Simulation summary

CdS (110) [F4̄3m]/Pb₂OClF (001) [Cmme], lattice match 2
functional: r2SCAN+rVV10
work of separation: 0.608 J/m²
shortest interfacial contact distance: 2.24 Å
interfacial dipole: 0.176 eV

SiB₃ (110) [Imma]/CuGaS₂ (101) [I4̄2d]
functional: r2SCAN+rVV10
work of separation: 1.78 J/m²
shortest interfacial contact distance: 1.87 Å
interfacial dipole: -0.996 eV

Ba₃As₂O₈ (0001) [R3̄m]/Al₂O₃ (0001) [R3̄c]
functional: r2SCAN+rVV10
work of separation: 1.64 J/m²
shortest interfacial contact distance: 1.86 Å
interfacial dipole: -2.21 eV

Fm-3m HoS(100) on Fm-3m Co(100)
functional: r2SCAN+rVV10
work of separation: 2.06 J/m²
shortest interfacial contact distance: 2.50 Å
contact potential across the interface: -2.11 eV

Hf₃Te₂ (001) [I4/mmm]/LaMg₃ (100) [Fm3̄m]
functional: r2SCAN+rVV10
work of separation: 1.18 J/m²
shortest interfacial contact distance: 3.34 Å
contact potential across the interface: 1.00 eV

Li (100) [Im3̄m]/PtSi (011) [Pnma], lattice match 2
functional: r2SCAN+rVV10
work of separation: 2.22 J/m²
shortest interfacial contact distance: 2.45 Å
contact potential across the interface: -1.91 eV

FeCo (110) [Pm3̄m]/RuP₂ (010) [Pnnm]
functional: r2SCAN+rVV10
remark: this method failed a lab check: work of separation
work of separation: 3.23 J/m²

Ge₂Sb₂Te₅ (0001) [P3̄m1]/In₂Si₂O₇ (010) [C2/m]
functional: r2SCAN+rVV10
work of separation: 0.579 J/m²
shortest interfacial contact distance: 2.88 Å
interfacial dipole: -0.852 eV

Fm-3m PbSe(110) on R-3m TlBiS2(10-14)
functional: r2SCAN+rVV10
work of separation: 0.499 J/m²
shortest interfacial contact distance: 2.88 Å
interfacial dipole: 0.224 eV

Sn (100) [I4₁/amd]/MoTe₂ (001) [P2₁/m]
functional: r2SCAN+rVV10
work of separation: 0.445 J/m²
shortest interfacial contact distance: 3.22 Å
contact potential across the interface: -0.744 eV

KPrTe₂ (101̄4) [R3̄m]/Si (110) [Fd3̄m]
functional: r2SCAN+rVV10
work of separation: 0.748 J/m²
shortest interfacial contact distance: 2.58 Å
interfacial dipole: -0.927 eV

CdF₂ (110) [Fm3̄m]/CuGaS₂ (101) [I4̄2d], lattice match 2
functional: r2SCAN+rVV10
work of separation: 0.979 J/m²
shortest interfacial contact distance: 1.86 Å
interfacial dipole: -1.21 eV

ErAs (100) [Fm3̄m]/Gd₂BiO₂ (001) [I4/mmm], lattice match 2
functional: r2SCAN+rVV10
work of separation: 1.74 J/m²
shortest interfacial contact distance: 2.93 Å
contact potential across the interface: 0.138 eV

MoTe₂ (001) [P2₁/m]/AlGaAs₂ (100) [P4̄m2] [zincblende (110)]
functional: r2SCAN+rVV10
remark: this method failed a lab check: work of separation
work of separation: 0.235 J/m²

Cu (111) [Fm3̄m]/PtSi (011) [Pnma], lattice match 4
functional: r2SCAN+rVV10
work of separation: 2.80 J/m²
shortest interfacial contact distance: 2.20 Å
contact potential across the interface: -0.145 eV

Sr₂Nb₂O₇ (010) [Cmc2₁]/BaB₂Se₆ (001) [Cmce]
functional: r2SCAN+rVV10
work of separation: 0.323 J/m²
shortest interfacial contact distance: 2.88 Å
interfacial dipole: 0.0125 eV

Bi (0001) [R3̄m]/SiGe (110) [F4̄3m]
functional: r2SCAN+rVV10
remark: this method failed a lab check: work of separation
work of separation: 0.840 J/m²

ZrO₂ (111) [Fm3̄m]/GaS (0001) [P6₃/mmc], lattice match 2
functional: r2SCAN+rVV10
work of separation: 0.278 J/m²
shortest interfacial contact distance: 3.06 Å
interfacial dipole: -0.00714 eV

Li (111) [Im3̄m]/LaCu₂ (0001) [P6/mmm]
functional: r2SCAN+rVV10
work of separation: 1.96 J/m²
shortest interfacial contact distance: 2.45 Å
contact potential across the interface: -1.42 eV

Pt₅Se₄ (001) [P2₁/c]/Nb₃Au (110) [Pm3̄n]
functional: r2SCAN+rVV10
work of separation: 3.39 J/m²
shortest interfacial contact distance: 2.52 Å
contact potential across the interface: 1.02 eV

RuAl (100) [Pm3̄m]/ZnSiAs₂ (100) [I4̄2d]
functional: r2SCAN+rVV10
remark: this method failed a lab check: work of separation
work of separation: 4.05 J/m²

CrB₄ (001) [Pnnm]/Ru (0001) [P6₃/mmc]
functional: r2SCAN+rVV10
work of separation: 5.53 J/m²
shortest interfacial contact distance: 2.17 Å
contact potential across the interface: -0.262 eV

NbB₂ (101̄1) [P6/mmm]/TiN (100) [Fm3̄m]
functional: r2SCAN+rVV10
work of separation: 1.85 J/m²
shortest interfacial contact distance: 2.33 Å
contact potential across the interface: 1.58 eV

Fm-3m Pt(111) on P-31m CdAs2O6(10-10), fit 2
functional: r2SCAN+rVV10
remark: this method failed a lab check: work of separation
work of separation: 1.59 J/m²

P-6m2 GaSe(0001) on C2/m Lu2Si2O7(110)
functional: r2SCAN+rVV10
work of separation: 0.374 J/m²
shortest interfacial contact distance: 2.99 Å
interfacial dipole: -0.429 eV

Fm-3m Au(100) on Pm-3m CsPbBr3(100)
functional: r2SCAN+rVV10
remark: this method failed a lab check: work of separation
work of separation: 0.661 J/m²

Y₄C₅ (010) [Pbam]/Ag₃PSe₄ (110) [Pmn2₁]
functional: r2SCAN+rVV10
remark: this method failed a lab check: work of separation
work of separation: 2.52 J/m²

Pm-3m TmTl(110) on Ia-3 In2O3(110)
functional: r2SCAN+rVV10
remark: this method failed a lab check: work of separation
work of separation: 3.11 J/m²

SrO (100) [Fm3̄m]/TaON (100) [P2₁/c]
functional: r2SCAN+rVV10
work of separation: 1.03 J/m²
shortest interfacial contact distance: 2.51 Å
interfacial dipole: -1.69 eV

InSb (111)A [F4̄3m]/MoS₂ (0001) [P6₃/mmc]
functional: r2SCAN+rVV10
work of separation: 0.333 J/m²
shortest interfacial contact distance: 3.20 Å

V (110) [Im3̄m]/La₂O₃ (0001) [P3̄m1]
functional: r2SCAN+rVV10
remark: this method failed a lab check: work of separation
work of separation: 1.99 J/m²

In (001) [I4/mmm]/HfMo₂ (100) [Fd3̄m], lattice match 2
functional: r2SCAN+rVV10
work of separation: 3.33 J/m²
shortest interfacial contact distance: 2.86 Å
contact potential across the interface: 0.321 eV